First-principles data

When KZn4P3 [R-3m] is calculated with r2SCAN, the formation energy is -0.4 eV/atom. When AlB2N3 [Imm2] (pressure: 10 GPa) is calculated with SG4, the calculated band gap Eg is 2.8 eV.